- cubic PbF2: PBEsol calculated minimum direct band gap 4.381 eV; vs experimental value: band gap 5.0 eV (CaF2 type, approximate)